[RPBE + transition-state theory with a kT/h prefactor] threefold-coordinated Si atom bonded to two N and one O, close to the Si4O5N2/Si(001) interface, 1.9 Å into the amorphous Si4O5N2 from interface 1, total charge 0, reaction: Si• + HCl → Si-Cl + H (remark: one path at one site in one model; an end point may not be fully relaxed; not checked against measurements): log10 of the ZPE-corrected forward rate constant in s⁻¹ at 125 °C = 3.4, log10 of the ZPE-corrected forward rate constant in s⁻¹ at 400 °C = 7.5, log10 k_−1 (k_−1 in s⁻¹, reverse step, ZPE-corrected) at 125 °C = 9.6, log10 k_−1 (k_−1 in s⁻¹, reverse step, ZPE-corrected) at 400 °C = 11.2
[RPBE + transition-state theory with a kT/h prefactor] silicon dangling bond with two Si neighbors and one O neighbor, near the interface between Si(001) and Al2O3, 0.6 Å into the Si from interface 2, the lower (001) face of Si against Al2O3, total charge 0, reaction: Si• + H2O → Si-OH + H (remark: one path at one site in one model; a route with other bond changes is lower; the released atom ends up bonded, not free; not checked against measurements): log10 of the ZPE-corrected forward rate constant in s⁻¹ at 125 °C = -2.2, log10 of the ZPE-corrected forward rate constant in s⁻¹ at 400 °C = 4.2
[r2SCAN + transition-state theory with a kT/h prefactor] an O vacancy near the interface of amorphous SiO2 on amorphous InGaZnO4 (model 2), 1.8 Å into the amorphous SiO2 from interface 1, total charge 0, reaction: Si-Si + H2 → Si-H + H-Si (remark: one path at one site in one model; not checked against measurements): log10 of the ZPE-corrected forward rate constant in s⁻¹ at 125 °C = -6.8, log10 of the ZPE-corrected forward rate constant in s⁻¹ at 400 °C = 1.5, log10 k_−1 (k_−1 in s⁻¹, reverse step, ZPE-corrected) at 125 °C = -28.3, log10 k_−1 (k_−1 in s⁻¹, reverse step, ZPE-corrected) at 400 °C = -11.3
[HISS + transition-state theory with a kT/h prefactor] near-interfacial V_O in an amorphous HfO2/SiO2 bilayer, both layers amorphous, 0.3 Å into the amorphous HfO2 from interface 1, total charge 0, reaction: the O vacancy + H2 → 2 H on its cations (remark: one path at one site in one model; the H2 is bound to the site; the reactants have a lower arrangement; not checked against measurements): log10 of the ZPE-corrected forward rate constant in s⁻¹ at 125 °C = 10.4, log10 of the ZPE-corrected forward rate constant in s⁻¹ at 400 °C = 11.6
[RPBE + transition-state theory with a kT/h prefactor] N dangling bond (backed by two Ga and one Al) near the interface of Si3N4 on the polar faces of Al0.25Ga0.75N, 0.8 Å into the Al0.25Ga0.75N from interface 2, the N face, (000-1), of Al0.25Ga0.75N against Si3N4, total charge 0, reaction: N• + H2 → N-H + H (remark: one path at one site in one model; the released atom ends up bonded, not free; more than one step, with one saddle converged; not checked against measurements): log10 of the ZPE-corrected forward rate constant in s⁻¹ at 125 °C = 9.7, log10 of the ZPE-corrected forward rate constant in s⁻¹ at 400 °C = 11.2, log10 k_−1 (k_−1 in s⁻¹, reverse step, ZPE-corrected) at 125 °C = 4.0, log10 k_−1 (k_−1 in s⁻¹, reverse step, ZPE-corrected) at 400 °C = 7.9
[HSE06 + transition-state theory with a kT/h prefactor] N DB with two Si back bonds near the Si3N4/GaN interfaces on the polar faces, 5.2 Å into the amorphous Si3N4 from interface 1, the Ga face, (0001), of GaN against Si3N4, total charge 0, reaction: N• + H2 → N-H + H (remark: one path at one site in one model; not checked against measurements): log10 of the ZPE-corrected forward rate constant in s⁻¹ at 125 °C = 6.5, log10 of the ZPE-corrected forward rate constant in s⁻¹ at 400 °C = 9.3, log10 k_−1 (k_−1 in s⁻¹, reverse step, ZPE-corrected) at 125 °C = 3.4, log10 k_−1 (k_−1 in s⁻¹, reverse step, ZPE-corrected) at 400 °C = 7.5
[HSE06 + transition-state theory with a kT/h prefactor] regular Hf-O bonding site near the all-amorphous interface of HfO2 on In2O3, 2.0 Å into the amorphous HfO2 from interface 1, total charge 0, reaction: Hf-O + H2O → Hf-OH + H-O (remark: one path at one site in one model; the bonds that change differ from those named; may include a change elsewhere in the stack; not checked against measurements): log10 of the ZPE-corrected forward rate constant in s⁻¹ at 125 °C = -4.9, log10 of the ZPE-corrected forward rate constant in s⁻¹ at 400 °C = 2.6, log10 k_−1 (k_−1 in s⁻¹, reverse step, ZPE-corrected) at 125 °C = -4.7, log10 k_−1 (k_−1 in s⁻¹, reverse step, ZPE-corrected) at 400 °C = 2.7
[r2SCAN+rVV10 + transition-state theory with a kT/h prefactor] regular Al-O bonding site near the all-amorphous interface of Al2O3 on InGaZn4O7, 0.9 Å into the amorphous Al2O3 from interface 1, total charge 0, reaction: Al-O + H2 → Al-H + H-O (remark: one path at one site in one model; the reactants have a lower arrangement; not checked against measurements): log10 of the ZPE-corrected forward rate constant in s⁻¹ at 125 °C = 1.9, log10 of the ZPE-corrected forward rate constant in s⁻¹ at 400 °C = 6.6
[RPBE + transition-state theory with a kT/h prefactor] undercoordinated C atom with three Si neighbours near the interface of 4H-SiC/SiO2 on the polar faces of the 4H-SiC, 0.8 Å into the 4H-SiC from interface 2, the C face, (000-1), of 4H-SiC against SiO2, total charge 0, reaction: C• + NH3 → C-NH2 + H (remark: one path at one site in one model; not checked against measurements): log10 of the ZPE-corrected forward rate constant in s⁻¹ at 125 °C = -25.4, log10 of the ZPE-corrected forward rate constant in s⁻¹ at 400 °C = -9.5, log10 k_−1 (k_−1 in s⁻¹, reverse step, ZPE-corrected) at 125 °C = 1.1, log10 k_−1 (k_−1 in s⁻¹, reverse step, ZPE-corrected) at 400 °C = 6.2
[RPBE + transition-state theory with a kT/h prefactor] near-interfacial V_O in an amorphous Al2O3/InGa3Zn2O8 bilayer, both layers amorphous, 1.3 Å into the amorphous Al2O3 from interface 2, total charge 0, reaction: the O vacancy + H2 → 2 H on its cations (remark: one path at one site in one model; not checked against measurements): log10 of the ZPE-corrected forward rate constant in s⁻¹ at 125 °C = 10.9, log10 of the ZPE-corrected forward rate constant in s⁻¹ at 400 °C = 11.9, log10 k_−1 (k_−1 in s⁻¹, reverse step, ZPE-corrected) at 125 °C = -1.9, log10 k_−1 (k_−1 in s⁻¹, reverse step, ZPE-corrected) at 400 °C = 4.4
[r2SCAN + transition-state theory with a kT/h prefactor] an O vacancy near the interface of HfO2/SiO2 on Si(001), 0.3 Å into the Si from interface 1, the upper (001) face of Si against SiO2, total charge 0, reaction: Si-Si + HF → Si-F + H-Si (remark: one path at one site in one model; not checked against measurements): log10 of the ZPE-corrected forward rate constant in s⁻¹ at 125 °C = 0.0, log10 of the ZPE-corrected forward rate constant in s⁻¹ at 400 °C = 5.5, log10 k_−1 (k_−1 in s⁻¹, reverse step, ZPE-corrected) at 125 °C = -7.3, log10 k_−1 (k_−1 in s⁻¹, reverse step, ZPE-corrected) at 400 °C = 1.2
[RPBE + transition-state theory with a kT/h prefactor] a regular Si-O bond near the interface of SiO2 on the polar faces of GaN, 1.3 Å into the amorphous SiO2 from interface 1, the Ga face, (0001), of GaN against SiO2, total charge 0, reaction: Si-O + H2O → Si-OH + H-O (remark: one path at one site in one model; an end point may not be fully relaxed; more than one step, with one saddle converged; not checked against measurements): log10 of the ZPE-corrected forward rate constant in s⁻¹ at 125 °C = -15.0, log10 of the ZPE-corrected forward rate constant in s⁻¹ at 400 °C = -3.4